At the r2SCAN+rVV10 level, an adatom of O on the Se face on free-standing monolayer MoSSe (Janus 2H) shows a most stable charge with Fermi level in mid gap of 0.00 e. According to dielectric-dependent range-separated hybrid r2SCAN, substitutional Rh on the W site in freestanding 2H-WSe2 monolayer has a most stable charge with Fermi level in mid gap of 0.00 e, a highest stable charge of 1 e and a lowest stable charge of -1 e. At the HSE06 hybrid DFT level, lithium ad-atom on a free-standing InSe sheet one layer thick shows a most stable charge with Fermi level in mid gap of 1 e, a highest stable charge of 1 e and a lowest stable charge of 0.00 e. According to dielectric-dependent range-separated hybrid r2SCAN, interstitial O inside the layer in free-standing monolayer 2H-MoSe2 has a most stable charge with Fermi level in mid gap of 0.00 e, a highest stable charge of 1 e and a lowest stable charge of -1 e. At the r2SCAN+rVV10 level, Ge_Ga in free-standing monolayer GaSe shows a most stable charge with Fermi level in mid gap of 1 e. At the dielectric-dependent range-separated hybrid r2SCAN level, Ga on N's site in free-standing monolayer h-BN (remark: a further charge may be stable) shows a most stable charge with Fermi level in mid gap of 0.00 e, a highest stable charge of 1 e and a lowest stable charge of -1 e. At the r2SCAN+rVV10 level, substitutional Y on the Te site in freestanding 2H-MoTe2 monolayer shows a most stable charge with Fermi level in mid gap of 0.00 e. At the r2SCAN+rVV10 level, substitutional W on the S site in freestanding 2H-MoS2 monolayer shows a most stable charge with Fermi level in mid gap of 0.00 e. According to dielectric-dependent range-separated hybrid r2SCAN, H substitutional at the Se site of freestanding single-layer 1T-HfSe2 has a most stable charge with Fermi level in mid gap of 1 e, a highest stable charge of 1 e and a lowest stable charge of 0.00 e. At the r2SCAN+rVV10 level, sulfur ad-atom on a free-standing GaS sheet one layer thick shows a most stable charge with Fermi level in mid gap of 0.00 e. According to HSE06 hybrid DFT, S interstitial inside the layer of free-standing monolayer 2H-WS2 has a most stable charge with Fermi level in mid gap of 0.00 e, a highest stable charge of 1 e and a lowest stable charge of 0.00 e. At the HSE06 hybrid DFT level, 1T-SnS2 (monolayer, free-standing), defect: O adatom shows a most stable charge with Fermi level in mid gap of 0.00 e, a highest stable charge of 2 e and a lowest stable charge of 0.00 e. At the rev-vdW-DF2 level, chlorine substituting for sulfur in a free-standing black-phosphorus-like puckered SnS monolayer shows a most stable charge with Fermi level in mid gap of 1 e. At the dielectric-dependent range-separated hybrid r2SCAN level, Zr on W's site in free-standing monolayer 2H-WTe2 shows a most stable charge with Fermi level in mid gap of -1 e, a highest stable charge of 1 e and a lowest stable charge of -2 e. At the dielectric-dependent range-separated hybrid r2SCAN level, Au on Pt's site in free-standing monolayer 1T-PtSe2 shows a most stable charge with Fermi level in mid gap of 0.00 e, a highest stable charge of 1 e and a lowest stable charge of -1 e. At the rev-vdW-DF2 level, Bi adatom on free-standing monolayer phosphorene shows a most stable charge with Fermi level in mid gap of 0.00 e.